Computed values

## Cu6CoO8Cl in Fm-3m, element: Co
r²SCAN+U, harmonic results
one-dimensional root-mean-square displacement of cobalt at 298 K from r2SCAN+U: 0.073 angstrom